| compound | case | method | remark | result |
|---|---|---|---|---|
| low-density a-InGaZnO$_4$ model with ρ = 5.53 g·cm⁻³ | Ga atom (bonded to 4 O; 2.42 Å from the defect) at an O vacancy holding two H (charge +2; as one H on metal and a hydroxyl; the missing O was bonded to 2 In and 1 Zn; nearest metals In at 2.1 Å, In at 2.1 Å, Zn at 2.6 Å, Zn at 3.6 Å and Zn at 3.6 Å) | DFT-r2SCAN | such values missed their lab check; a learned potential made the glass | ⁷¹Ga NMR quadrupolar coupling parameter C_Q -22.8 MHz; quadrupole asymmetry parameter η 0.84 |
| amorphous phase of In-Ga-Zn-O with 1:3:2 cation stoichiometry | Ga atom (bonded to 4 O; 3.64 Å from the defect) at an O vacancy (charge 0; the missing O was bonded to 2 In, 1 Ga and 1 Zn; nearest metals In at 1.8 Å, In at 1.9 Å, Ga at 2.2 Å, Zn at 2.5 Å and Ga at 3.6 Å) | LAK on r2SCAN geometries | such values missed their lab check; a learned potential made the glass | ⁷¹Ga NMR quadrupolar coupling parameter C_Q 13.5 MHz |
| a-Ga$_2$O$_3$ | Ga atom (bonded to 5 O; 3.86 Å from the defect) at interstitial H (charge -1; as H on metal; nearest metals Ga at 1.5 Å, Ga at 2.7 Å, Ga at 2.9 Å, Ga at 3.1 Å and Ga at 3.4 Å) | LAK on r2SCAN geometries | such values missed their lab check; a learned potential made the glass; usually not the lowest form at this charge | ⁷¹Ga NMR quadrupolar coupling parameter C_Q -10.6 MHz |
| amorphous In-Ga oxide (In:Ga = 1:5) | Ga atom (bonded to 5 O at 1.85 to 2.19 Å), defect-free, quenched sample 1 | DFT-r2SCAN | such values missed their lab check; a learned potential made the glass | ⁷¹Ga NMR quadrupolar coupling parameter C_Q 12.4 MHz; quadrupole asymmetry parameter η 0.85 |
| amorphous In-Ga-Zn oxide (In:Ga:Zn = 1:2:1) | Ga atom (bonded to 4 O at 1.83 to 1.88 Å) (the lower in coupling of 2 such), defect-free, quenched sample 2 | LAK on r2SCAN geometries | such values missed their lab check; a learned potential made the glass | ⁷¹Ga NMR quadrupolar coupling parameter C_Q 7.5 MHz |
| amorphous phase of In-Ga-Zn-O with 4:2:3 cation stoichiometry | Ga atom (bonded to 4 O; 3.08 Å from the defect) at interstitial H (charge +1; as a hydroxyl; nearest metals Zn at 2.3 Å, Zn at 2.4 Å, In at 2.7 Å, In at 2.8 Å and Ga at 2.9 Å) | DFT-r2SCAN | such values missed their lab check; a learned potential made the glass; the structure isn't a minimum in HSE06; includes a lasting rearrangement of the glass; the sign means little, as η is near 1 | ⁷¹Ga NMR quadrupolar coupling parameter C_Q -19.6 MHz; quadrupole asymmetry parameter η 0.98 |
| amorphous In-Ga-Zn oxide (In:Ga:Zn = 10:1:1) | Ga atom (bonded to 4 O; 3.80 Å from the defect) at an O vacancy (charge 0; the missing O was bonded to 3 In; nearest metals In at 1.4 Å, In at 2.1 Å, In at 2.2 Å, In at 3.2 Å and In at 3.6 Å) | LAK on r2SCAN geometries | such values missed their lab check; a learned potential made the glass | ⁷¹Ga NMR quadrupolar coupling parameter C_Q 13.5 MHz |
| amorphous phase of In-Ga-Zn-O with 1:4:1 cation stoichiometry | Ga atom (bonded to 4 O; 3.18 Å from the defect) at interstitial H (charge -1; as a hydroxyl; nearest metals Ga at 2.4 Å, Zn at 2.6 Å, In at 2.8 Å, In at 2.9 Å and Ga at 3.2 Å) | DFT-r2SCAN | such values missed their lab check; a learned potential made the glass; metals trap two of the electrons, and in HSE06 such forms are almost never as stable as charge +1; the sign means little, as η is near 1 | ⁷¹Ga NMR quadrupolar coupling parameter C_Q 12.3 MHz; quadrupole asymmetry parameter η 0.91 |
| amorphous Ga-Zn-O with Ga:Zn = 1:5 | Ga atom (bonded to 5 O at 1.87 to 2.08 Å), defect-free, melt-quenched sample 1 | HSE06 on r2SCAN geometries | such values missed their lab check; a learned potential made the glass | ⁷¹Ga NMR quadrupolar coupling parameter C_Q 9.0 MHz |
| amorphous Ga-Zn-O with Ga:Zn = 1:1 | Ga atom (with a share of the trapped electrons; neighbours O at 1.86, 1.87 and 2.01 Å; nearest metal Ga at 2.38 Å; 4.33 Å from the defect) at an O vacancy holding one H (charge -1; as H on metal; the missing O was bonded to 3 Ga; nearest metals Ga at 1.8 Å, Ga at 1.9 Å, Ga at 2.3 Å, Zn at 3.1 Å and Zn at 3.2 Å) | HSE06 on r2SCAN geometries | such values missed their lab check; a learned potential made the glass; metals trap two of the electrons, and in HSE06 such forms are almost never as stable as charge +1; the sign means little, as η is near 1 | ⁷¹Ga NMR quadrupolar coupling parameter C_Q 30.2 MHz; quadrupole asymmetry parameter η 0.90 |
| amorphous phase of In-Ga-Zn-O with 2:2:1 cation stoichiometry | Ga atom (bonded to 4 O at 1.84 to 1.87 Å) (the higher in coupling of 2 such), defect-free, melt-quenched sample 5 | HSE06 on r2SCAN geometries | such values missed their lab check; a learned potential made the glass | ⁷¹Ga NMR quadrupolar coupling parameter C_Q 10.0 MHz |
| amorphous phase of In-Ga-Zn-O with 4:1:1 cation stoichiometry | Ga atom (bonded to 5 O; 3.95 Å from the defect) at an O vacancy holding one H (charge +1; as H on metal; the missing O was bonded to 3 In and 1 Ga; nearest metals In at 2.1 Å, Ga at 2.2 Å, In at 2.3 Å, In at 2.7 Å and Zn at 3.0 Å) | HSE06 on r2SCAN geometries | such values missed their lab check; a learned potential made the glass | ⁷¹Ga NMR quadrupolar coupling parameter C_Q 10.4 MHz |
| amorphous phase of In-Ga-Zn-O with 2:3:1 cation stoichiometry | Ga atom (bonded to 4 O at 1.84 to 1.95 Å), defect-free, melt-quenched sample 2 | HSE06 on r2SCAN geometries | such values missed their lab check; a learned potential made the glass; the sign means little, as η is near 1 | ⁷¹Ga NMR quadrupolar coupling parameter C_Q 22.0 MHz |
| amorphous In-Ga-O with In:Ga = 3:1 | Ga atom (bonded to 4 O at 1.81 to 1.98 Å), defect-free, melt-quenched sample 3 | DFT-r2SCAN | such values missed their lab check; a learned potential made the glass | ⁷¹Ga NMR quadrupolar coupling parameter C_Q 22.6 MHz; quadrupole asymmetry parameter η 0.72 |
| amorphous Ga-Zn-O with Ga:Zn = 5:1 | Ga atom (bonded to 4 O at 1.81 to 1.89 Å), defect-free, melt-quenched sample 1 | LAK on r2SCAN geometries | such values missed their lab check; a learned potential made the glass | ⁷¹Ga NMR quadrupolar coupling parameter C_Q 22.9 MHz |
| amorphous phase of In-Ga-Zn-O with 2:1:1 cation stoichiometry | Ga atom (bonded to 4 O; 2.76 Å from the defect) at an O vacancy holding two H (charge 0; as two H on metals; the missing O was bonded to 1 In, 1 Ga and 1 Zn; nearest metals Zn at 1.5 Å, Ga at 2.0 Å, In at 2.2 Å, Ga at 2.8 Å and Zn at 3.7 Å) | DFT-r2SCAN | such values missed their lab check; a learned potential made the glass | ⁷¹Ga NMR quadrupolar coupling parameter C_Q 22.5 MHz; quadrupole asymmetry parameter η 0.70 |
| amorphous Ga-Zn-O with Ga:Zn = 1:2 | Ga atom (neighbours O at 1.86, 1.99, 1.99 and 2.17 Å; H at 1.63 Å; nearest metal Zn at 2.91 Å; 1.63 Å from the defect) at interstitial H (charge -1; as H on metal; nearest metals Ga at 1.6 Å, Zn at 1.8 Å, Zn at 2.8 Å, Ga at 2.9 Å and Ga at 2.9 Å) | HSE06 on r2SCAN geometries | such values missed their lab check; a learned potential made the glass; usually not the lowest form at this charge | ⁷¹Ga NMR quadrupolar coupling parameter C_Q -33.3 MHz; quadrupole asymmetry parameter η 0.58 |
| amorphous phase of In-Ga-Zn-O with 3:1:2 cation stoichiometry | Ga atom (bonded to 5 O at 1.83 to 2.17 Å), defect-free, melt-quenched sample 4 | LAK on r2SCAN geometries | such values missed their lab check; a learned potential made the glass | ⁷¹Ga NMR quadrupolar coupling parameter C_Q -21.4 MHz |
| amorphous phase of In-Ga-Zn-O with 3:2:1 cation stoichiometry | Ga atom (bonded to 4 O; 3.80 Å from the defect) at an O vacancy holding two H (charge 0; as two H on metals; the missing O was bonded to 2 In, 1 Ga and 1 Zn; nearest metals Zn at 1.9 Å, Ga at 2.1 Å, In at 2.5 Å, In at 3.1 Å and In at 3.6 Å) | HSE06 on r2SCAN geometries | such values missed their lab check; a learned potential made the glass | ⁷¹Ga NMR quadrupolar coupling parameter C_Q 29.8 MHz |
| amorphous phase of In-Ga-Zn-O with 1:3:6 cation stoichiometry | Ga atom (bonded to 5 O; 3.94 Å from the defect) at interstitial H (charge -1; as a hydroxyl; nearest metals Zn at 2.4 Å, Zn at 2.4 Å, Zn at 2.6 Å, Zn at 2.7 Å and In at 2.7 Å) | HSE06 on r2SCAN geometries | such values missed their lab check; a learned potential made the glass; it may ionize in a larger cell; metals trap two of the electrons, and in HSE06 such forms are almost never as stable as charge +1; the sign means little, as η is near 1 | ⁷¹Ga NMR quadrupolar coupling parameter C_Q -13.6 MHz |
| amorphous In-Ga-O with In:Ga = 1:1 | Ga atom (bonded to 4 O; 3.83 Å from the defect) at interstitial H (charge -1; as H on metal; nearest metals In at 1.9 Å, In at 2.3 Å, In at 2.7 Å, In at 3.2 Å and Ga at 3.4 Å) | DFT-r2SCAN | such values missed their lab check; a learned potential made the glass; usually not the lowest form at this charge | ⁷¹Ga NMR quadrupolar coupling parameter C_Q 13.6 MHz; quadrupole asymmetry parameter η 0.79 |
| amorphous In-Ga-O with In:Ga = 1:2 | Ga atom (bonded to 5 O; to 4 O without the defect; 2.91 Å from the defect) at interstitial H (charge -1; as a hydroxyl; nearest metals In at 2.6 Å, In at 2.7 Å, Ga at 2.9 Å, Ga at 3.0 Å and Ga at 3.2 Å) | DFT-r2SCAN | such values missed their lab check; a learned potential made the glass; metals trap two of the electrons, and in HSE06 such forms are almost never as stable as charge +1; includes a lasting rearrangement of the glass; the sign means little, as η is near 1 | ⁷¹Ga NMR quadrupolar coupling parameter C_Q 16.6 MHz; quadrupole asymmetry parameter η 0.96 |
| amorphous Ga-Zn oxide (Ga:Zn = 2:1) | Ga atom (bonded to 4 O at 1.81 to 1.88 Å), defect-free, quenched sample 1 | DFT-r2SCAN | such values missed their lab check; a learned potential made the glass | ⁷¹Ga NMR quadrupolar coupling parameter C_Q 11.2 MHz; quadrupole asymmetry parameter η 0.29 |